Computed values

Zn$_{3}$ScMg [P2$_{1}$/m, #11], neutral V$_{\mathrm{Zn}}$ defect (9-fold site), 40-atom cell, from the pure elements | r2SCAN | energy of formation: 1.11 eV
Sr$_{3}$Ba$_{3}$Ge$_{2}$O$_{2}$ [R$\bar{3}$m, #166] | vdW-DF2 | volume: 30.7 Å3/atom
Pd2NiAu [R-3m], (10-10) surface, 6.4 Å film | HISS | magnetic moment per atom: 0.41 Bohr magnetons per atom
Pr2BiO2 [I4/mmm] | PBEsol | magnetic moment per atom: 0.75 Bohr magnetons per atom
BiIn$_{2}$Pt$_{9}$ [P4/mmm, #123], neutral Pt$_{\mathrm{In}}$ defect, 24-atom cell | r2SCAN+SOC | electronic DOS in a window of about ±0.4 eV centered on the Fermi energy: 0.721 states/eV per atom
Ni9In2Sb [P4/mmm], neutral In-on-Ni antisite (site 4 of 4), 48-atom cell, from the pure elements | r2SCAN | energy of formation: 0.94 eV
Zn$_{2}$Au$_{5}$CuY$_{8}$ [I4/mmm, #139] | r2SCAN | electronic DOS in a window of about ±0.4 eV centered on the Fermi energy: 0.588 states/eV per atom | mixing energy relative to Y$_{4}$Au$_{3}$Zn and Y$_{4}$Cu$_{3}$Zn in the P4/mmm structure: -1.837 meV/atom
In$_{6}$Pt$_{4}$Ba [I$\bar{4}$2m, #121], (100) surface, 10.6 Å film | HISS | calculated VBM–CBM gap: 0.00 eV
PdNb$_{8}$ [Fmmm, #69], (001) surface, 6.9 Å film | HSE06 | electronic DOS in a window of about ±0.2 eV centered on the Fermi energy: 1.014 states/eV per atom
InPd [Pm$\bar{3}$m, #221], Ti$_{\mathrm{In}}$ defect, 1 in 16 | r2SCAN | ΔE$_{sub}$: -0.02 eV
Au$_{2}$Ti$_{2}$C [R$\bar{3}$m, #166], (10$\bar{1}$1) surface, 5.2 Å film | r2SCAN+SOC (remark: doubtful: it includes the strain energy of another functional's geometry) | surface energy: 1.64 J/m2
LiH$_{2}$N, neutral V$_{\mathrm{H}}$ defect in a sheet, 48-atom cell, from the pure elements | PBEsol | energy of formation: 2.62 eV
Hg$_{3}$BeS$_{4}$ [P1, #1], Al$_{\mathrm{Hg}}$ defect (site 3 of 3), 1 in 12 | HSE06 (remark: doubtful: it includes the strain energy of another functional's geometry) | ΔE$_{sub}$: -1.76 eV
iron cyanamide [P6$_{3}$/mmc, #194], (11$\bar{2}$0) surface, 4.6 Å film | r2SCAN (remark: not the ground state) | surface energy: 0.59 J/m2
AlRbCs$_{2}$Cl$_{6}$ [Fm$\bar{3}$m, #225], neutral Cl$_{\mathrm{i}}$ defect, 30-atom cell, from the pure elements | r2SCAN+rVV10 | energy of formation: 0.86 eV
B20 AlPd, Zn$_{\mathrm{Al}}$ defect, 1 in 16 | PBEsol | electronic DOS in a window of about ±0.4 eV centered on the Fermi energy: 0.302 states/eV per atom
Zn$_{5}$HgTe$_{6}$ [R3, #146], Ga$_{\mathrm{Zn}}$ defect (site 1 of 3), 1 in 10 | r2SCAN+D3(BJ)+SOC | calculated max. energy gap near E$_{F}$: 0.667 eV | calculated energy gap between occupied and unoccupied states: 0.000 eV
Zn$_{3}$Cd$_{3}$S$_{4}$Se$_{2}$ [P$\bar{4}$m2, #115] | HSE06 | calculated max. energy gap near E$_{F}$: 2.221 eV | calculated energy gap between occupied and unoccupied states: 2.221 eV
SnRhIrLaP [P4/nmm, #129], (100) surface, 4.1 Å film | vdW-DF2 | E$_{vac}$ − E$_{F}$: 4.24 eV
MoVN$_{2}$ [P$\bar{6}$m2, #187], Ta$_{\mathrm{V}}$ defect, 1 in 9 | PET-OMat-S (machine-learned potential) | ΔE$_{sub}$: 0.35 eV
LaInAl [P-6m2] | PBEsol | elastic Debye temperature θ$_{D}$: 295.9 K
GaCuZnBeSe$_{4}$ [I$\bar{4}$, #82] | PBEsol | density: 5.287 g/cm³ | average nearest-neighbor distance: 2.308 Å | unit-cell parameter a: 5.499 Å | c-axis length: 10.88 Å | average nearest-neighbor distance around Be (CN = 4): 2.242 Å | average nearest-neighbor distance around Zn (CN = 4): 2.446 Å
scheelite yttrium orthoniobate, (001) surface, 13.6 Å film | r2SCAN | ionization potential: 7.55 eV
NiAuSn3 [P21/c], (001) surface, 8.4 Å film | r2SCAN | average nearest-neighbor distance: 2.616 Å | slab thickness d between the centres of the outermost atoms: 7.771 Å | shortest interatomic contact: 2.479 Å